Computed values

Formula  Symmetry  Case  Theory  Remark  Result
SrMn2Sb2  P-3m1  +2% biaxial strain in the (0001) plane, other dimensions held  DFT (r2SCAN)  not the ground state; doubtful: it relaxed to a cell whose proportions differ from the given one's by over 8%  lowest optical phonon at the zone centre (negative if imaginary) 59.33 cm⁻¹
MgGa2SeSTe2  P1  -  hybrid DFT (HSE06)  -  calculated band gap 2.35 eV
BaCaCu2Ga2  P-3m1  -  hybrid DFT (HSE06)  -  calculated band gap 0.00 eV
La2AgSi  Fm-3m  -  DFT-PBEsol  -  density of states within about 0.2 eV of the Fermi level 0.939 states/eV per atom; mean Fermi velocity 2.581 10⁵ m/s; shear modulus (Hill average) 19.95 GPa; Young's modulus (Hill average) 54.23 GPa; elastic constant C11 80.93 GPa; elastic constant C12 55.88 GPa
PtGe2  Pnnm  -  DFT-PBEsol  without LO-TO splitting  highest zone-center phonon frequency 254 cm⁻¹
K2ThSnSeS3  Pm  -  DFT-PBEsol  -  formation energy -1.37 eV per atom
CsBeBrCl2  Cc  +2.4% uniaxial strain along [100]  DFT (r2SCAN)  -  lattice constant a 7.602 Å; lattice constant b 14.24 Å; lattice constant c 5.911 Å; density 3.038 g/cm³; mean distance to the nearest neighbour 2.350 Å; shortest distance from Cs to its first shell of neighbours 3.552 Å
Zr3SSe5  P3m1  -  evGW@r2SCAN  -  calculated smallest direct gap 1.986 eV
zinc-blende SiGe  F-43m  at 3 GPa  DFT (r2SCAN)  -  shear modulus (Hill average) 66.28 GPa; Young's modulus (Hill average) 162.1 GPa; elastic constant C11 162.4 GPa; elastic constant C12 65.02 GPa; elastic constant C44 81.50 GPa
La4AsPBr4  C2/m  -  r2SCAN+D3(BJ)  -  lowest optical phonon at the zone centre (negative if imaginary) 66.81 cm⁻¹
MgYLu2O  P4/mmm  on the lattice of MgYSc2O  DFT (r2SCAN)  -  mean distance to the nearest neighbour 2.473 Å; mean distance from the Lu site to its 2 nearest neighbours 2.260 Å
HfTiN2O  I4mm  +0.8% biaxial strain in the (110) plane  DFT-PBEsol  doubtful  static dielectric constant 26.0
LuScO2S  P4mm  on the lattice of LaScO2S  DFT-PBEsol  -  lowest optical phonon at the zone centre (negative if imaginary) 58.86 cm⁻¹; mean electronic relative permittivity 5.112; long-wavelength refractive index (mean over directions) 2.261; birefringence (extraordinary less ordinary index) -0.020
HfZrC2  P4/mmm  -  PET-OMAD-S (machine-learned potential)  -  shear modulus (Hill average) 147.2 GPa; Young's modulus (Hill average) 362.4 GPa; elastic constant C11 416.4 GPa; elastic constant C12 171.3 GPa; elastic constant C13 85.54 GPa; elastic constant C33 500.3 GPa
TiIrCdAl  F-43m  -  PET-MAD-S 1.6 (machine-learned potential)  -  lowest optical phonon at the zone centre (negative if imaginary) 83.95 cm⁻¹
TiAu2Zn  P4/mmm  on the lattice of ScAu2Zn  DFT-PBEsol  -  net magnetic moment 0.22 μB per atom